Computed values

According to RPBE//r²SCAN+rVV10, the reaction CH3* → CH2* + H* (decomposition of an adsorbed fragment; the group's H moves to a surface Ge atom that is three or more bonds from its site) at the two atoms of one dimer (Ge-CH3 and Ge-H) on Ge(001)-(2×1) with no spectator adsorbates around the reaction site (A = 2.56 nm² per surface cell) (remark: r2SCAN+rVV10 missed its lab check on barriers; a lower path may exist; may be too high, as neighbouring dimers tilt alike at a saddle) has a forward activation energy of 2.90 eV.

According to RPBE on r²SCAN+rVV10 geometries, a ferroelectric o-phase (Pca21) Hf0.5Zr0.5O2 (001) layer between two grounded W (110) contacts (8 cation planes thick, ordered alloy, bcc W strained to fit the film, abrupt single-domain model, polarization counted from cubic fluorite, with Sr in place of all the outermost cations and 1 O removed for each outermost cation at its top interface, polarized toward the top interface) (remark: the same calculation in HSE06 missed its lab check; the film became distorted at an interface) has an n-type SBH (polarization away from the interface) of 1.68 eV, an n-type SBH (polarization into the interface) of 2.40 eV, a depth of the valence-band maximum below the electrode Fermi level (P away from the interface) of 2.51 eV and a Φ_p (P pointing toward the interface) of 1.79 eV.

According to r²SCAN on HSE06 geometries, the Al_Hf–Ta_Hf center in HfZrO4 (#7) (polar orthorhombic phase, Hf and Zr in alternate (001) planes, charge +1, spin 1/2, about C1 symmetry, nucleus: Al with 6 O at 1.91 to 1.98 Å, part of the defect, 1.95 Å from the atom with the most spin) has a ²⁷Al nuclear quadrupole coupling constant (NQCC) of 3.10 MHz and a ∫(ρ↑ − ρ↓) dV over the atom's Voronoi cell of -0.009 electrons.

At the harmonic transition-state theory on RPBE//rev-vdW-DF2 level, the dissociation of SiHI2* into SiHI* and I* on the Si-terminated HfSi(210) surface (lattice parameters b < c < a) shows a log10 k_b (s⁻¹ per site, unit coverages) at 300 °C of 8.7.

According to r²SCAN+rVV10, an O vacancy near the interface of amorphous SiO2 on monolayer MoS2 (5.5 Å into the amorphous SiO2 from interface 2, at a site bonded to 2 Si, Fermi level at the VBM of monolayer MoS2, against O2 molecules) (remark: one site in one model; not checked against measurements) has a formation energy (q = +1) of 7.27 eV and a formation energy (q = 0) of 5.39 eV.

At the r²SCAN with semicore states level, a Ga atom (bonded to 4 O at 1.81 to 1.87 Å) in amorphous oxide with a metal composition of In:Ga:Zn = 3:2:1 (defect-free quenched configuration #3) (remark: such values missed their lab check; a learned potential made the glass) shows a quadrupole interaction constant C_Q of the ⁷¹Ga nucleus of -17.1 MHz.

According to HSE06+D3(BJ)//r²SCAN+rVV10, a 4-atom Ni cluster on β-Si3N4(10-10) with 4.5 NH2 and 4.5 NH per nm² (lowest form found, unreacted with the surface) (remark: the same calculation in r2SCAN+rVV10 missed its lab check; may include a change of the surface itself; an atom lies within the surface) has a per-atom dissociation energy of the supported cluster into isolated adatoms of 1.07 eV.

At the ωB97M-V/C-PCM//B3LYP-D4 with no outer waters and a literature proton hydration energy level, the aqueous equilibrium [Cd(H3SiO4)(H2O)5]⁺ ⇌ [Cd(H3SiO4)(OH)(H2O)4] + H⁺ (ligand, in any protonation state: silicate) (remark: the same calculation in ωB97M-V/SMD missed its lab check) shows an acid dissociation constant (pKa) at 25 °C of 9.9.

According to collision-limit rate theory on r²SCAN-D4//ωB97X-D3(BJ), the reaction of TaH3Br2 with H2 to form TaH4Br and HBr in the gas phase (remark: the same calculation in ωB97M-V missed its lab check on rates; no saddle was found, and the real rate may be far lower) has an upper bound on log10(k_∞/cm³ molecule⁻¹ s⁻¹) at 100 °C of -36.5, an upper bound on log10(k_∞/cm³ molecule⁻¹ s⁻¹) at 200 °C of -30.4, an upper bound on log10(k_∞/cm³ molecule⁻¹ s⁻¹) at 300 °C of -26.5 and an upper bound on log10(k_∞/cm³ molecule⁻¹ s⁻¹) at 400 °C of -23.7.

According to r²SCAN on HSE06 geometries, the La_Zr–Ti_Zr center in baddeleyite (ZrO2) (charge -2, spin 1/2, about C1 symmetry, nucleus: Ti with 7 O at 1.92 to 2.66 Å, part of the defect and with the most spin) (remark: transition-metal guests' couplings missed their lab check; much of the isotropic part may be the PAW potential's error; the orbital term is left out, and may be large; in a test radical the isotropic part was over 25% off the all-electron value) has an isotropic HFCC of titanium-47 of 25.3 MHz.

According to HSE06 + transition-state theory with a kT/h prefactor, an unsaturated bond on a Ge atom bonded to three other Ge atoms, close to the interface of GeO2 on Ge(001) (1.5 Å into the Ge from interface 2, total charge 0, reaction: Ge-H + H2O → Ge-OH + H2) (remark: one path at one site in one model; the products have a lower arrangement; not checked against measurements) has a common logarithm of the zero-point-corrected back-reaction rate in s⁻¹ at 125 °C of -5.8 and a common logarithm of the zero-point-corrected back-reaction rate in s⁻¹ at 400 °C of 2.1.

According to binary-encounter-Bethe (BEB) theory on G0W0 levels//ωB97X-D3(BJ), gaseous Si(OMe)3(O2CH) (name: (formato)trimethoxysilane) (remark: not checked against measurements) has an electron energy E_max at peak ionization cross section of 86 eV.

According to PBEsol ΔSCF on r²SCAN+rVV10 geometries, a Ti atom (in C8H20N2Ti; bonded to 2 N, and to 2 O of the surface) of the adsorbed product of the step O-H* + O-Ti(NEt2)3* → (O)2Ti(NEt2)2* + HNEt2 (earlier: Ti(NEt2)4 binds at O-H and loses NEt2 as HNEt2) on hydroxylated anatase TiO2(001) surface (4.7 terminal OH/nm²) (surface coverage 0.78 nm⁻²) (remark: its lab check passed, but had no case like this; the real surface's full reconstruction is left out; its calibration, in a metal, may not carry over; the product may have lower forms; less sure for a transition metal in a compound) has a Ti 2p3/2 binding energy (referenced to the vacuum level of the adsorbate-free surface, calibrated to one measured line) of 461.58 eV.

According to r²SCAN+rVV10, the removal of one surface atom as AgH(g) on Ag(111) surface carrying 27.8 adsorbed hydrogen atoms per nm², with no termination before adsorption (surface area of 0.86 nm² per cell) (remark: not checked against measurements; a rebuilt layer, which a real surface needn't reach; an upper bound) has a lowest removal energy found among the sites, with any ligands supplied by the surface of 3.41 eV.

At the PBE0-D3(BJ)//ωB97X-D3(BJ) level, an intermediate in the gas-phase ligand-exchange reaction ReCl5 + AlH(CH3)2 → ReHCl4 + Al(CH3)2Cl (triplet, with both the old and the new bonds, off the path) (remark: not checked against measurements; strong spin-orbit coupling is left out) shows a H − H(separated reactants) at 298 K of -165.3 kJ/mol.

At the PBEsol on r²SCAN geometries level, B_Zr in a-Ni50Zr50 (unweighted average over sites) (remark: not checked against measurements; a learned potential made the glass; only 2 sites gave a value) shows an E_sub (vs. bulk B and bulk Zr) of 0.24 eV.

At the DD-r²SCAN level, O on As's site next to a vacancy of As in zinc-blende GaAs (F-43m) (net spin 1 μB at charge +1 and 0 μB at charge 0, in a metastable form at charge +1) (remark: one charge is never the lowest (negative U); such values missed their lab check) shows a reorganisation energy λ for q = 0, starting at the q = +1 equilibrium geometry of 0.33 eV.

At the DFT-PBEsol level, the band of the O-H stretch of weakly hydrogen-bonded OH bonded to Si (the 2nd highest in wavenumber of 3 such; 2 modes per cell) at the reacting site after the step O-H* + HfCp2Cl2 → O-Hf(C5H5)2Cl* + HCl on (101) surface of α-cristobalite SiO2 with 4.9 Q³ silanols/nm² (in-plane cell area of 1.6 nm²) (remark: the product may have lower forms) shows a mean internuclear distance r of the bonds taking part in the stretch of 0.980 Å.

At the DD-PBE0 on HSE06 geometries level, the Mn_Ga–F_i center in wurtzite GaN (charge 0, spin 3/2, about Cs symmetry, nucleus: F with 1 Mn at 1.82 Å and 2 Ga at 2.04 Å, part of the defect, 1.82 Å from the atom with the most spin) shows a ¹⁹F isotropic hyperfine interaction A_iso of 15.1 MHz, an anisotropic ¹⁹F hyperfine constant b (A∥ = a + 2b) of -9.73 MHz and a ∫(ρ↑ − ρ↓) dV over the atom's Voronoi cell of 0.007 electrons.

At the optB88-vdW//rev-vdW-DF2 level, the reaction MoH2Cp2* → MoHCp2* + H* on Mo(110) precovered with 4.6 NH per nm² (1.75 nm² cell) (remark: the same calculation in rev-vdW-DF2 missed its lab check on clean surfaces' barriers; an adsorbate's ring lies on the surface, and has nearly left its metal) shows an activation barrier relative to the adsorbed reactant of 0.13 eV.

At the HISS level, O at an interstitial site in amorphous In-Zn oxide (In:Zn = 1:1 at. ratio) (at a site where it rests at charge 0 as a peroxide ion, with O bonded to Zn at 1.99 Å, Zn at 2.16 Å, In at 2.21 Å, and O bonded to Zn at 2.12 Å, Zn at 2.19 Å, In at 2.30 Å) (remark: a learned potential made the glass; not checked against measurements, and a related check on crystals missed; a single hole may be bound too weakly; one site in one model; includes a lasting rearrangement of the glass) shows a (0/-) level's depth below the conduction band minimum of 0.78 eV, a (-/2-) level's depth below the conduction band minimum of 1.50 eV and a (-/2-) level relative to the valence band maximum of 1.45 eV.

According to ωB97M-V/SMD//B3LYP-D4, the first intermediate in the aqueous cleavage of the Si-Si bond of SiH(SiH3)F-SiH3 (a cluster model of silicon) by water (helped by H3PO4) (3 further explicit waters, etchant at 1 mol/L, associative path; at this point: adduct) has a Wiberg bond index of the Si–Si bond to the leaving group of 0.81, a net atomic charge of the silicon centre from intrinsic atomic orbitals of 0.90 e, a leaving-silicon IAO charge of 0.16 e and a Wiberg bond order (WBO) of the new silicon–oxygen bond of 0.62.

At the r²SCAN on r²SCAN+rVV10 geometries level, a free-standing (101) film of 6 cation layers cut from tetragonal (P42/nmc) ZrO2 (indexed on a 3.6 × 3.6 × 5.2 Å cell, with 2 H2O taken up on each face, doped with 2 Al for Zr and 1 O vacancy per 45 Å² cell, dopants in the outermost cation layer) (remark: not checked against measurements; includes a lasting rearrangement of the host; sensitive to the arrangement of H) shows a change in E_vac(dopant side) − E_vac(far side) due to doping of 0.22 eV.

According to r²SCAN molecular dynamics, a lattice Sb atom given an initial recoil energy in GaSb (#216) (coordination 4 Ga, 144-atom box, 0 K, recoil angle ≈3° to [110] and 33° to a PKA-to-neighbor bond vector, impact parameter b = 0.2 Å for Sb 4.3 Å ahead) has a maximum kinetic energy of any atom other than the PKA at a recoil energy of 6.91 eV of 2.2 eV, a maximum kinetic energy of any atom other than the PKA at a recoil energy of 8.29 eV of 2.4 eV, a maximum kinetic energy of any atom other than the PKA at a recoil energy of 9.95 eV of 2.9 eV, a maximum kinetic energy of any atom other than the PKA at a recoil energy of 11.9 eV of 3.3 eV, a maximum kinetic energy of any atom other than the PKA at a recoil energy of 14.3 eV of 3.9 eV and a maximum kinetic energy of any atom other than the PKA at a recoil energy of 15.7 eV of 4.2 eV.

According to LAK on r²SCAN geometries, an O atom (bonded to 1 In and 3 Zn; 3.60 Å from the defect) at interstitial H (charge +1; as a hydroxyl; nearest metals Zn at 2.2 Å, Zn at 2.4 Å, Zn at 2.4 Å, Zn at 2.7 Å and In at 2.7 Å) in a-InZnO (In:Zn = 1:5) (remark: such values missed their lab check; a learned potential made the glass; includes a lasting rearrangement of the glass; the sign means little, as η is near 1) has a NQCC C_Q for ¹⁷O of 2.19 MHz.

At the DFT-r2SCAN level, a freestanding [100]-oriented nanowire, 0.79 nm in diameter, of RhSi (#62) (20-atom Rh10Si10 repeat unit, axial transport at 300 K) (remark: not checked against measurements; partly reconstructed from the ideal cut; gapped, so only thermal carriers conduct and the value is very unsure; another spin state competes) shows a ballistic conductance of 0.122 G₀, an area-specific ballistic conductance G_bal/A of 0.0192 ×10¹⁵ S/m², a ballistic conductance per unit area relative to bulk of 0.164 and an electrical conductivity normalized to the bulk value for the same constant relaxation time of 0.0943.

According to r²SCAN+rVV10, one NO molecule in amorphous SiO2 containing one OH for every six silicon atoms (simulated as Si36O75H6) (at the bottleneck in one periodic cell, closest contact 2.58 Å between N of the gas and O of the glass, opening centred 2.35 Å from the nearest atom of the undisturbed structure) (remark: not checked against measurements; the glass is a bond-switching model; the search can miss sites where the gas takes an electron or reacts) has a percolation barrier for permeation through the glass, measured from the free gas of 0.06 eV, a diffusion activation energy E_D (maximum along the most favourable pathway through the glass, measured from the most stable site) of 0.44 eV and a ZPE-corrected minus uncorrected permeation barrier of 0.04 eV.

At the rev-vdW-DF2//r²SCAN+rVV10 level, the reaction Si-H* + SiH3(NiPr2) → Si-SiH3* + HNiPr2 (ligand exchange on a hydrogen-ended surface) on 4H-SiC(0001):H, one H atom per outermost Si (in-plane supercell area of 0.98 nm²) (remark: not checked against measurements; on the hexagonally stacked one of this polytype's two terraces) shows a reactant E_ad (negative for exothermic adsorption) of -0.44 eV, an energy of reaction ΔE_r (reactants and products both separated) of 0.26 eV, a reaction energy ΔE_r before product desorption, referenced to the separated reactants of -0.08 eV and a desorption energy of the gas-phase product of 0.33 eV.

According to DFT-r2SCAN, one Ga atom inserted into a silicon-rich a-SiN:H network containing 13% hydrogen (q = +3, ensemble mean over amorphous models, lowest-energy site in each) (remark: this method missed its lab check; the glass is a bond-switching model; charge or spin leaves the guest in some cells) has a shortest interatomic distance from Ga of 2.21 Å.

According to r²SCAN ΔSCF on r²SCAN+rVV10 geometries, an F atom (bonded to Si and Ge of the surface) of reacted XeF2 (split into Xe (with no bond to the surface), F (on Ge and Si) and F (on Si)) on chlorine-passivated Si0.5Ge0.5(100)-2×1 surface (one Cl on each dimer atom) (surface coverage 0.82 nm⁻²) (remark: not checked against measurements; one random arrangement of the alloy; other products may be lower) has a F 1s binding energy shift relative to F bonded to Xe in gas-phase XeF2 of 0.57 eV, an initial-state contribution to the fluorine 1s chemical shift from fluorine bonded to xenon in XeF2 vapour of 2.53 eV and a final-state contribution to the F 1s core-level shift relative to F bonded to Xe in gas-phase XeF2 of -1.96 eV.

According to ωB97M-V//ωB97X-D3(BJ), the exchange reaction GaF3(g) + GeH4(g) → GaHF2(g) + GeH3F(g) (remark: not checked against measurements) has an enthalpy change of the reaction at 298 K of -3.9 kJ/mol, a ΔG of reaction at 100 °C and 1 bar of -11.4 kJ/mol, a ΔG of reaction at 200 °C and 1 bar of -13.4 kJ/mol, a ΔG of reaction at 300 °C and 1 bar of -15.5 kJ/mol and a ΔG of reaction at 400 °C and 1 bar of -17.6 kJ/mol.

According to DFT-HSE06, the C_O–La_Hf center in monoclinic HfO2 (O site, CN = 4 (Hf), d_avg = 2.20 Å, M = 1 μB (q = 0), 0 μB (q = -1)) (remark: the host also self-traps holes; such barriers missed their lab check, and real ones can be far lower) has a classical barrier for hole capture at charge state -1 (configuration-coordinate diagram) of 1.06 eV and a Marcus-theory energy barrier to hole capture, initial charge -1 of 0.98 eV.